Computed values

Crystal	Symmetry	Method	Result
Bi2CF2	P-3m1	r2SCAN+rVV10	lattice constant a 3.762 Å; lattice constant c 6.791 Å; density 9.334 g/cm³; mean distance to the nearest neighbour 2.488 Å
Ti2ZrHfO8	Cm, monoclinic	DFT (PBEsol)	energy of formation -3.34 eV/atom